First-principles data

Compound, Space group, Case, Method, Remark, Result
wurtzite zinc oxide, P63mc, "point defect Sb_Zn, charge +2, spin 1/2, about C3v symmetry, nucleus: Zn with 4 O at 1.93 to 2.09 Å, 3.35 Å from the atom with the most spin, mean of 3 alike", HSE06 hybrid DFT, this charge is never the stable one, quadrupole coupling eQVzz/h of ⁶⁷Zn 23.0 MHz; field-gradient asymmetry η 0.07; net spin on the atom (in its Voronoi cell) 0.003 electrons; net p spin on the atom (in its PAW sphere) 0.001 electrons
InGaZnO4 (IGZO), P2/m, "point defect Zn_In, Ga and Zn ordered in rows, charge +1, spin 1, on the In site with 6 O at a mean 2.19 Å, about Cs symmetry, nucleus: Zn with 6 O at 2.05 to 2.24 Å, part of the defect, 2.09 Å from the atom with the most spin", PBEsol on HSE06 geometries, -, quadrupole coupling eQVzz/h of ⁶⁷Zn 10.8 MHz; net spin on the atom (in its Voronoi cell) 0.080 electrons